Q: What does DD-PBE0 give for F_O in low-density a-InGaZnO4 (4.75 g/cm³) (at an O site originally bonded to Ga at 1.83 Å, Ga at 1.85 Å, Zn at 1.90 Å) (remark: a learned potential made the glass; not checked against measurements; one site in one model)?
A: The reaction energy of filling the O vacancy (negative if favourable) (from ½F2, charge 0 when empty and +1 when filled, Fermi level at the conduction band minimum) is -3.82 eV and the reaction energy of filling the O vacancy (negative if favourable) (from ½F2, charge +2 when empty and +1 when filled, Fermi level at the conduction band minimum) is -5.82 eV.

Q: What does PBE0-D3(BJ) give for the gas-phase reaction In(SiCl3)Cl2 → InCl2 + SiCl3?
A: The In-Si distance to the leaving ligand in the reactant is 2.562 Å, the total Wiberg-Mayer bond order to the leaving ligand is 0.80, the relaxed force constant of the bond that breaks is 127 N/m, the Bader charge on the leaving ligand in the reactant is -0.08 e and the electronic dissociation energy to unrelaxed fragments is 240 kJ/mol.

Task: estimate the RPBE//rev-vdW-DF2 result for Ru(PhEt)(chd) adsorbed on Ru(10-15) (PhEt: ethylbenzene, chd: 1,3-cyclohexadiene) (remark: the same calculation in rev-vdW-DF2 missed its lab check; a bond is so stretched that an adsorbate may be little more than its pieces; some starts fell apart, so it may be short-lived).
Answer: adsorption energy (negative if bound) -2.42 eV and formation energy (against Ru(s), CH4(g) and H2(g)) 14.45 eV

Q: What does LAK on r2SCAN geometries give for an O atom (bonded to 4 In; 2.54 Å from the defect) at an O vacancy holding two H (charge 0; as two H on metals; the missing O was bonded to 3 In; nearest metals In at 1.9 Å, In at 2.1 Å, In at 2.1 Å, In at 3.7 Å and In at 3.7 Å) in amorphous In-Ga oxide (In:Ga = 3:1) (remark: such values missed their lab check; a learned potential made the glass)?
A: The quadrupole coupling C_Q of ¹⁷O is 2.73 MHz.

Task: estimate the LAK + defect scattering theory result for a Mg-on-Al substitution in Ru2Al3 [I4/mmm] (the 4e Al site) (remark: not checked against measurements).
Answer: residual resistivity in the dilute limit (averaged over directions) 4.52 μΩ cm per at.%

Q: What does r2SCAN+rVV10 give for tetrakis(dimethylamido)hafnium adsorbed on a full inhibitor layer of trichloro(propyl)silane (bound by Si(nPr)Cl3 + H* → SiC3H7Cl2* + HCl; 2.5 per nm²), less one molecule per cell, on amorphous HfO2 with 6.7 OH per nm² (1.19 nm² cell) (remark: one patch of a glass that a learned potential made)?
A: The shortest distance from the molecule's H to the surface's H is 1.98 Å, the height of the precursor's Hf above the undisturbed layer's top heavy atom is -0.1 Å and the net Bader charge of the adsorbed molecule is 0.01 e.

Task: estimate the RPBE//rev-vdW-DF2 result for the reaction CH3OH* → CH3* + OH* on Al/Co-terminated CoAl(110) (remark: the program warned about an electronic state).
Answer: activation barrier from the adsorbed reactant 1.27 eV and energy of the transition state relative to the gas-phase reactant 1.15 eV

Q: What does HSE06 give for a vacancy of Si next to a vacancy of Si in 4H-SiC [P63mc] (on the hexagonal site of Si and the hexagonal site of Si, net spin 6 μB at charge -2 and 5 μB at charge -3, in a metastable form at charge -2) (remark: the same atoms are lower as another defect; the spin is unsure; the pair isn't bound at some charges; such barriers missed their lab check, and real ones can be far lower)?
A: The classical capture barrier from the configuration-coordinate curves (electron capture at charge -2) is 0.86 eV and the Marcus capture barrier (electron capture at charge -2) is 0.74 eV.

Q: What does ωB97M-V/SMD//B3LYP-D4 with no outer waters give for Ca(C6H5O7)(H2O)5⁻ (aq) (dodecahedral, singlet, ligand bound by 1 alcohol OH and 2 carboxyl O, protonated at coordinated alcohol O; ligand, in any protonation state: citrate)?
A: The Wiberg bond order from Ca to the ligand's carboxyl O is 0.06, the Wiberg bond order from Ca to the ligand's alcohol OH is 0.05, the lowest Wiberg bond order from Ca to water is 0.04 and the highest Wiberg bond order from Ca to water is 0.06.

Q: What does vdW-DF2 give for hexafluorobutadiene adsorbed on bare Ni(111) (coverage 1.20 per nm², intact) (remark: the same calculation in r2SCAN+rVV10 missed its lab check)?
A: The adsorption energy (negative if bound) is -0.70 eV.

Q: What does HSE06+rVV10 on r2SCAN+rVV10 geometries give for a single Ru atom on unsupported pristine trigonal-prismatic (1H) monolayer MoS2 at 6% equibiaxial tensile strain (where it lands, in a periodic sheet of 81 atoms)?
A: The highest filled level relative to the vacuum (on the atom's side) is -5.52 eV and the lowest empty level relative to the vacuum (on the atom's side) is -4.97 eV.

Task: estimate the rev-vdW-DF2 result for a NH2 adlayer on the Si-terminated PtSi(011) surface (axes b < a < c) (1.58 nm² cell) (remark: the surface itself rearranges; lies above a mixture of thinner and denser layers in rev-vdW-DF2).
Answer: work function (7.0 per nm²) 3.36 eV, mean Bader charge per adsorbate (7.0 per nm²) -0.73 e, work function (7.6 per nm²) 3.09 eV and mean Bader charge per adsorbate (7.6 per nm²) -0.73 e

Task: estimate the HSE06 result for N on O's site in amorphous In-Ga-Zn oxide (In:Ga:Zn = 1:1:4) (remark: a learned potential made the glass; not checked against measurements, and a related check on crystals missed).
Answer: standard deviation over sites of the transition level (+1/-1) 0.18 eV and standard deviation over sites of the transition level above valence band (+1/-1) 0.17 eV

Task: estimate the LAK on r2SCAN geometries result for an O atom (bonded to 3 In and 1 Ga; 3.01 Å from the defect) at interstitial H (charge +1; as a hydroxyl; nearest metals Ga at 2.4 Å, In at 2.6 Å, In at 2.6 Å, In at 2.9 Å and In at 3.2 Å) in amorphous InGaO_x (In/Ga = 1/1) (remark: such values missed their lab check; a learned potential made the glass).
Answer: quadrupole coupling C_Q of ¹⁷O -2.64 MHz

Task: estimate the r2SCAN+rVV10 result for the reaction Si-N + NH3 → Si-NH2 + H-N of one molecule with one Si-N bond in hydrogenated silicon-rich silicon nitride (SRN, a-SiN:H, H atomic fraction 13%) represented by Si52N56H16 (at one 1.83 Å bond picked for a low product, with the attacked Si bonded to 3 N and 1 Si, and the leaving N to 3 Si at angles of 114° and 125° to the bond) (remark: barely checked against measurements; the glass is a bond-switching model; probably about 0.2 eV too low, to judge by coupled cluster on molecules).
Answer: transition-state energy (relative to the free gas and the empty glass) 0.63 eV and activation barrier (from the molecule's lowest state beside the bond) 1.21 eV

Task: estimate the r2SCAN + Boltzmann transport result for fcc Ir(100) with a flat, clean surface (118 Å² surface cell) (remark: this method missed its lab check).
Answer: diffuseness 1 - p of electron scattering (share of drift momentum lost, 0 if specular) 0.267, added resistivity times thickness per surface of a thick film 1.98 μΩ cm nm, diffuseness 1 - p of electron scattering (share of drift momentum lost, 0 if specular) (before relaxation) 0.288 and added resistivity times thickness per surface of a thick film (if it were fully diffuse) 7.41 μΩ cm nm

Q: What does ωB97M-V//ωB97X-D3(BJ) give for the VO + Cl channel of gas-phase VOCl dissociation (remark: not checked against measurements)?
A: The bond dissociation energy at 0 K is 4.53 eV.

Q: What does rev-vdW-DF2 give for the reaction MoO2Br2(g) + 2/3 NH3(g) → Mo(s) + 1/3 N2(g) + O2(g) + 2 HBr(g) (remark: this method missed its lab check, putting depositions too far uphill)?
A: The electronic reaction energy is 6.04 eV, the reaction free energy with each gas at 1 bar (200 °C) is 4.79 eV, the reaction free energy with each gas at 1 bar (300 °C) is 4.58 eV and the reaction free energy with each gas at 1 bar (400 °C) is 4.37 eV.

Q: What does r2SCAN ΔSCF on r2SCAN+rVV10 geometries give for a Hf atom (in C7H14HfN3; bonded to 3 N and 5 C, and to N of the surface) of the adsorbed product of the step N-Hf(C5H5)(NMe2)2* + N2H4 → N-Hf(C5H5)(NMe2)(NHNH2)* + HNMe2 (earlier: HfCp(NMe2)3 binds at N-H and loses NMe2 as HNMe2) on β-Si3N4(0001) (6.0 NH2/nm², 6.0 NH/nm²) (coverage 0.67 per nm²) (remark: not checked against measurements; the product may have lower forms; less sure for a transition metal in a compound)?
A: The core-level Hf 4f7/2 binding-energy shift (relative to Hf bonded to 3 N and 5 C in gaseous HfCp(NMe2)3) is -0.77 eV, the initial-state part of the Hf 4f7/2 shift (relative to Hf bonded to 3 N and 5 C in gaseous HfCp(NMe2)3) is -0.04 eV and the final-state (screening) part of the Hf 4f7/2 shift (relative to Hf bonded to 3 N and 5 C in gaseous HfCp(NMe2)3) is -0.73 eV.

Task: estimate the r2SCAN (VASP) result for Sb_As at the (111) extrinsic stacking fault in GaAs (gallium(III) arsenide) [F-43m] (charge 0, relative to its site in the bulk) (remark: not checked against measurements).
Answer: site energy (1.2 Å from the fault's middle towards the cation face, in cubic stacking) -0.008 eV, site energy (2.0 Å from the fault's middle towards the anion face, in hexagonal stacking) -0.019 eV, site energy (4.5 Å from the fault's middle towards the cation face, in hexagonal stacking) -0.018 eV, site energy (5.3 Å from the fault's middle towards the anion face, in cubic stacking) -0.008 eV and site energy (8.6 Å from the fault's middle towards the anion face, in cubic stacking) 0.000 eV

Task: estimate the HSE06-D3(BJ)//r2SCAN+rVV10 result for the reaction O-H* + Mo(C6H6)2 → O-Mo(C6H6)(C6H6·H)* on hydroxylated m-ZrO2(-111) with 4.5 bridging OH/nm² (1.33 nm² cell) (remark: r2SCAN+rVV10 missed its lab check on barriers; a lower path may exist; a structure isn't fully relaxed; from a constrained structure, not a true saddle).
Answer: transition-state energy (relative to the separated reactants) 1.83 eV

Task: estimate the r2SCAN+rVV10 result for a slab model of the orthorhombic Pca21 Hf0.5Zr0.5O2 (001) surface (free-standing, 6 cation layers) (polar axis c, Hf and Zr in alternate planes, with 2 HF taken up on each face per 26 Å² cell, faces named by its polarization as cut) (remark: not checked against measurements; the film left that phase as it relaxed, and what it became depends on the search).
Answer: spacing between cation layers 1 and 2 (counted from the polarization's positive face) 2.796 Å, spacing between cation layers 2 and 3 (counted from the polarization's positive face) 2.331 Å, spacing between cation layers 3 and 4 (counted from the polarization's positive face) 2.817 Å, spacing between cation layers 4 and 5 (counted from the polarization's positive face) 2.332 Å and spacing between cation layers 5 and 6 (counted from the polarization's positive face) 2.797 Å

Q: What does HSE06 give for N on O's site in hexagonal La2O3 [P-3m1] (in its lowest form at each charge) (remark: not checked against measurements)?
A: The relaxation volume (charge -1, Fermi level at the valence band top) is 3.3 Å³, the relaxation volume (charge -1, Fermi level at the conduction band bottom) is 2.5 Å³, the slope of the formation energy with tensile biaxial strain in the (001) plane (charge -1, Fermi level at the valence band top) is -76 meV/% and the slope of the formation energy with tensile strain under uniaxial stress along [100] (charge -1, Fermi level at the valence band top) is -13 meV/%.

Q: What does r²SCAN give for the N_O defect in a-In-Ga-Zn-O with a cation ratio of In:Ga:Zn = 1:2:1 (charge +1, as N bonded to an O, with O bonded to Zn at 2.02 Å, In at 2.11 Å, and N bonded to Ga at 1.95 Å, Ga at 2.06 Å, Zn at 2.08 Å) (remark: a learned potential made the glass)?
A: The O-N bond length is 1.514 Å, the highest harmonic wavenumber of the defect's atoms, with the host held is 821 cm-1, the Bader charge of that O is -0.89 e and the Bader charge of that N is -0.92 e.

Task: estimate the rev-vdW-DF2 result for CH3C(CH)NCHCHNC(CH2)CH3(ads) → CH3C(CH)NCHCHNC(CH)CH3(ads) + H(ads) on NiAl(110) with mixed Al/Ni termination (remark: not checked against measurements).
Answer: reaction energy (each species adsorbed separately) -0.13 eV

Q: What does r2SCAN+rVV10//rev-vdW-DF2 give for the reaction Si3H8* → SiH3SiH2* + SiH3* on Si-terminated C54-TiSi2(111) precovered with 10.3 Cl per nm² (1.36 nm² cell) (remark: the same calculation in rev-vdW-DF2 missed its lab check on clean surfaces' barriers; the surface itself rearranges; the layer rearranges into a higher form than its reference, and a lower one may exist; the layer rearranges into a lower form than its reference; the layer has a lower arrangement that the search missed; the saddle has no imaginary mode on a rigid slab; counts from the reactant's rearranged layer; the top may be too high, as its layer is in a higher form than the reactant's; may include a further rebuilding of the surface)?
A: The reverse activation barrier from the separately adsorbed products is 2.42 eV.

Q: What does dielectric-dependent r2SCAN hybrid on r2SCAN geometries give for Mn on Ga's site at the threading edge (a-type) dislocation in GaN [P63mc] (Burgers vector 1/3⟨11-20⟩, line along [0001], glide plane (1-100), core structure: 5/7 ring, one defect per 10.4 Å of line) (remark: the same calculation in r2SCAN missed its lab check in Si)?
A: The binding energy to the dislocation (positive if they attract, Fermi level 51% of the way up the gap, charge +1 at the core and -1 in the bulk) is 0.95 eV.

Q: What does HSE06 give for a substitutional Ga atom in C (carbon) [Fd-3m] (remark: a charge may not be stable; not checked against measurements)?
A: The highest stable charge is 1 e.

Task: estimate the rev-vdW-DF2//r2SCAN+rVV10 result for the reaction [C11H19O2]* + Ru(tmm)(CO)3 → [C11H19O2]Ru(tmm)(CO)2* + CO (Ru(tmm)(CO)3 = tricarbonyl(trimethylenemethane)ruthenium) at a full inhibitor layer of 2,2,6,6-tetramethyl-3,5-heptanedione (enol) (bound by Hthd + OH* → C11H19O2* + H2O; 1.4 per nm²) on amorphous SiO2 surface bearing 4.1 OH groups per nm² (1.45 nm² cell) (remark: not checked against measurements; an unconfirmed saddle; one patch of a glass that a learned potential made; the reference layer relaxed to a lower form; the slab has a lower form).
Answer: transition-state energy (relative to the separated reactants) 1.97 eV and activation barrier (from the adsorbed state) 2.47 eV

Task: estimate the PBEsol + non-self-consistent spin-orbit coupling on rescaled r2SCAN geometries result for a free-standing (110) slab, 1.79 nm thick, of W (tungsten) [Im-3m] (8 atomic layers).
Answer: density of states at the Fermi level 0.580 states/(eV atom)

Q: What does r²SCAN give for a Zn atom (with a share of the trapped electrons; neighbours O at 1.98, 2.06 and 2.15 Å; nearest metal Zn at 2.44 Å; 1.75 Å from the defect) at an O vacancy holding one H (charge -1; as H on metal; the missing O was bonded to 4 Zn; nearest metals Zn at 1.3 Å, Zn at 1.7 Å, Zn at 1.7 Å, Zn at 2.8 Å and In at 3.3 Å) in amorphous InZnO_x (In/Zn = 1/3) (remark: not checked against measurements; a learned potential made the glass; it may ionize in a larger cell; metals trap two of the electrons, and in HSE06 such forms are almost never as stable as charge +1; includes a lasting rearrangement of the glass; without the cell's charged background, about 0.2 eV higher per unit of positive charge; with the core hole its sign may differ)?
A: The initial-state Zn 1s binding-energy shift (relative to its element's mean in the defect-free film) is 0.51 eV and the initial-state Zn 1s binding-energy shift (relative to the same atom without the defect) is 0.42 eV.

Task: estimate the r²SCAN result for a Ga atom (bonded to 5 O; 3.89 Å from the defect) at an O vacancy holding one H (charge -1; as H on metal; the missing O was bonded to 3 Ga; nearest metals Ga at 1.9 Å, Ga at 1.9 Å, Ga at 2.3 Å, Zn at 3.2 Å and Ga at 3.3 Å) in amorphous GaZnO_x (Ga/Zn = 2/1) (remark: such values missed their lab check; a learned potential made the glass; metals trap two of the electrons, and in HSE06 such forms are almost never as stable as charge +1).
Answer: quadrupole coupling C_Q of ⁷¹Ga -17.4 MHz and field-gradient asymmetry η 0.60